Computed values

- (010)-oriented Cu₂ZnBSe₃Br surface (Pmn2₁): DFT-r2SCAN specific surface energy 0.2 J m⁻²
- Na₂NiHfO₄ (P2/c), temperature: 300: r2SCAN+U (remark: without scattering by spins) largest eigenvalue of κ_lat (r2SCAN+U, phonon BTE, T = 300 K) 7.16 W m-1 K-1, orientation-averaged κ_ph at 300 K with all elements monoisotopic (Boltzmann transport, r2SCAN with a Hubbard U correction) 5.69 W m-1 K-1, κ_ph,a (300 K, r2SCAN+U BTE) 4.60 W m-1 K-1, r2SCAN+U phonon thermal conductivity in the b direction at 300 K from the Boltzmann transport equation 5.52 W m-1 K-1, phonon thermal conductivity in the c direction at 300 K from the BTE with r2SCAN+U force constants 7.16 W m-1 K-1
- MgFeScO4 (P4122): r2SCAN+U maximum magnetic moment on an individual atom 3.85 μB, magnetic polarization J 0.00 T, E(lowest non-FM order) − E(FM) -13 meV per magnetic atom
- Cd₂Se₃S (P2₁), temperature: 600, bands: hse06, carriers: holes, doping: 19: perturbation theory (r2SCAN) electronic dielectric constant supplied to AMSET 8.3
- Hg₂TeF₅ (Fmm2): r2SCAN+rVV10 magnetic moment per atom 0.0 μ_B/atom
- Mg2SnGeN4 (Pmn21): DFT-r2SCAN calculated smallest direct band-gap energy E_g,dir 1.95 eV
- AgHg2AlTe4 (I-42m): DFT-HSE06 calculated smallest direct band-gap energy E_g,dir 0.92 eV, crystallographic density D_x 6.58 g/cm^3, decomposition energy (negative if stable) 3 meV atom⁻¹
- BiScSe (P4/nmm): r2SCAN+rVV10, from the Fermi surface mean plasma frequency 5.03 eV
- Y₃Au₃Bi₄ (I4̄3d), carriers: holes: a model fitted to full electron-phonon transport (PBEsol, on bands fitted to HSE06's, with spin-orbit coupling) maximum p-type power factor (direction-averaged, from a model fitted to full matrix elements) 19 μW/(cm K²)
- NaAsSeS (Pm): r2SCAN+rVV10 formation energy per atom -0.7 eV/atom
- (211)-oriented Fe₂Rh surface (I4/mmm): DFT-r2SCAN WF 4.1 eV
- KCd6ScTe8 (P-3m1): DFT-HSE06 calculated energy gap 1.8 eV
- Be₃Ti₄N₆ (R3m): anisotropic Eliashberg theory in r2SCAN Tc within anisotropic Migdal-Eliashberg theory at the r2SCAN level 5.2 K
- CsCdAuTe₂ (Cccm): HSE06, on the structure from r2SCANh optical dielectric constant ε_∞ calculated with HSE06 5.46
- BiMgSbO₆ (P4₂nm): DFT-r2SCAN formation energy per atom -1.7 eV/atom
- (001)-oriented ZrTi₃ surface (Pmmn): DFT-r2SCAN specific surface energy 2.0 J m⁻²
- VO(AsO4) (P4/n): r2SCAN+U bulk modulus 39 GPa
- Li8Cr3Si6F6 (I4/mmm), (114) surface: DFT-r2SCAN WF 3.1 eV
- Pb₂Sn₂O₇ (Fd3̄m): r2SCAN+rVV10 volume 13 Å3/atom
- NaPO₂F₂ (C2/c): DFT-HSE06 calculated energy gap 7.5 eV
- Rb6Cr7Te10 (Amm2): DFT-r2SCAN crystallographic density D_x 4.38 g/cm^3, cohesive energy (E_coh) 2.95 eV/atom
- BaTb₂PdO₅ (Pnma), temperature: 300: Boltzmann equation in r2SCAN avg. lattice thermal conductivity (LTC) at 300 K with the r2SCAN meta-GGA 1.73 W m-1 K-1, r2SCAN average phonon linewidth-to-frequency ratio at 300 K 3.4 %, off-diagonal share of the lattice thermal conductivity at 300 K from r2SCAN Boltzmann transport 26.00 %
- Sc₂Au₃Sb₃ (Imm2), temperature: 300, bands: hse06, carriers: holes, doping: 19: phonons at Γ and the response to a field (r2SCAN) static dielectric constant used in AMSET 22.2, ħω_po 23 meV
- Nb₃V₃O₈ (P2₁/m), double counting: following, bands: r2scan, kelvin: 600, wavelength: 633: r2SCAN+DMFT at 600 K with no U on the anions band gap in the paramagnetic state (DMFT optics) 1.2 eV, DMFT reflectance at 633 nm 34 %, absorption coefficient at a wavelength of 633 nm from dynamical mean-field theory 22.3 per μm, threshold energy hν for an absorption coefficient of 5 per μm (insulator, DMFT) 1.4 eV, solar absorptance α_s of the 200 nm insulating film (DMFT) 69 %